| Compound | Symmetry | Functional | Reflectance at 450 nm [%] | Reflectance at 550 nm [%] | Reflectance at 633 nm [%] | Reflectance at 650 nm [%] |
|---|---|---|---|---|---|---|
| BaCaCu2Zn2 | P-3m1 | DFT-r2SCAN | 66 | 69 | 63 | 64 |
| LaIrGe2 | Cmcm | DFT-r2SCAN | 41 | 44 | 49 | 49 |
| Ti5O2 | C2/c | DFT-r2SCAN | 52 | 53 | 52 | 53 |
| LaFeNi3Cu | P-6m2 | DFT-r2SCAN | 58 | 60 | 64 | 64 |
| Y2AuAl6Ge4 | R-3m | DFT-r2SCAN | 47 | 48 | 49 | 47 |
| PdAgAuSn2 | P4/nmm | DFT-r2SCAN | 71 | 76 | 75 | 75 |
| UFe4Al8 | I4/mmm | DFT-r2SCAN | 50 | 53 | 57 | 57 |
| Sr3Pd2Au | Cmmm | DFT-r2SCAN | 49 | 56 | 57 | 57 |